First-principles data

PBE0-D3(BJ)/SMD//B3LYP-D4 run on aqueous Sc(OH)₂(H₂O)-NHSc(OH)₂(H₂O) + HCl reaction (Sc–N cleavage, ScN cluster model), 3 further explicit waters, etchant at 1 mol/L, its parts already together, a path on which the metal first binds the new group (remark: this method missed its lab check; the metal has fewer neighbors than in many solids, so may react far more easily than its film; the metal may hold too few waters; ωB97M-V's barriers on metals are below measured ones; forms with a further bridge, which can be much lower, were left out) finished: Gibbs energy of activation at 25 °C taken as the largest increase from the reactants or any preceding minimum = 61.5 kJ/mol, decadic logarithm of the Eyring–Polanyi rate per bond in s⁻¹ at 25 °C with the pre-formed etchant complex at 1 mol dm⁻³ = 2.0